DFT results

monoclinic zirconia, Ca_Zr-Ga_Zr pair by hybrid DFT (HSE06) (remark: the host may rearrange around Ca_Zr–Ga_Zr(0)) -> total magnetic moment in charge state 0 1 Bohr magnetons
α-alumina (R-3c), point defect V_Al by hybrid DFT (HSE06) (remark: v_Al can rearrange into a lower defect) -> total magnetic moment in charge state -1 2 Bohr magnetons, total magnetic moment in charge state -2 1 Bohr magnetons, total magnetic moment in charge state -3 0 Bohr magnetons
monoclinic hafnium oxide, Ti_Hf-Nᵢ pair by hybrid DFT (HSE06) (remark: Ti_Hf–N_i(+5) may not be converged; Ti_Hf–N_i can rearrange into a lower defect) -> total magnetic moment in charge state +5 0 Bohr magnetons
hexagonal gallium nitride, Cd_Ga-Sn_Ga pair by hybrid DFT (HSE06) -> total magnetic moment in charge state +1 1 Bohr magnetons, total magnetic moment in charge state 0 0 Bohr magnetons
HZO (Pc), point defect Al_Zr, ordered arrangement of the alloy atoms by hybrid DFT (HSE06) (remark: the host may rearrange around Al_Zr(+1)) -> total magnetic moment in charge state +1 2 Bohr magnetons
α-quartz silica (P3₂21), point defect Zr_Si by hybrid DFT (HSE06) -> total magnetic moment in charge state 0 0 Bohr magnetons, total magnetic moment in charge state -1 1 Bohr magnetons